Computed values

Ti2TaAl9 (Fmmm, No. 69) by r2SCAN+D3(BJ) => computed band gap 0.00 eV
MgScPtAu (F-43m, No. 216), on the lattice of MgScPtCu by r2SCAN+rVV10 => near-Fermi-level density of states (DOS, window half-width ≈ 0.2 eV) 0.410 states/eV per atom, mean Fermi speed 9.389 10⁵ m/s
Ba2Zn3 (Immm, No. 71), on the lattice of Ca2Zn3 by DFT-r2SCAN => total EPC strength λ 0.929, electronic mean free path at T = 300 K 3.354 nm
indium(III) nitride (F-43m, No. 216), -2.4% uniaxial strain along [111] by MS0 => strain-induced change in total energy 6.068 meV per atom, stress along the uniaxial loading direction (positive for tension) -4.819 GPa
ScPdP (F-43m) by r2SCAN0 => computed smallest direct gap 2.141 eV
Mg2Cd3Se5 (R-3m, No. 166), +1.8% shear strain between [1-100] and [11-20] by DFT-HSE06 => computed band gap 1.08 eV
SbN2F5 (Immm, No. 71) by rVV10 (remark: without LO-TO splitting) => highest Γ-point phonon frequency 2324 cm⁻¹
K4H2ClBr (P2/m), at 4 GPa by G0W0+BSE => binding energy of the first direct exciton 1.090 eV, energy of the lowest optically active exciton 5.992 eV, n(589 nm) with excitonic effects 1.699
RuCuAl2 (Cmme, No. 67) by PET-OMat-S (machine-learned potential) => K0 159 GPa
Rb2BaCd2O4 (C2/m, No. 12) by MACE-MPA-0+D3(BJ) (machine-learned potential) => lowest optical-branch frequency at the BZ center (negative for an imaginary mode) 56.84 cm⁻¹
Be4CdZn3S8 (P3m1, No. 156) by DFT-r2SCAN => average electron effective mass 0.50 m_e
WPd3 (I4/mmm, No. 139), +2% uniaxial strain along [110] by DFT-HSE06 (remark: without LO-TO splitting) => highest Γ-point phonon frequency 238 cm⁻¹
SbInSe2 (Cm, No. 8) by BEEF-vdW => hole effective mass mh* harmonically averaged over directions 0.266 m_e
TaMoW8 (P-1, No. 2) by DFT-HSE06 => mean atomic volume 16.0 Å³ per atom
Pb2SrS3 (Immm) by SOGGA11 => lowest optical-branch frequency at the BZ center (negative for an imaginary mode) 56.88 cm⁻¹
chalcopyrite magnesium silicon arsenide (I-42d, No. 122), at 2 GPa by DFT-PBEsol => lowest optical-branch frequency at the BZ center (negative for an imaginary mode) 65.48 cm⁻¹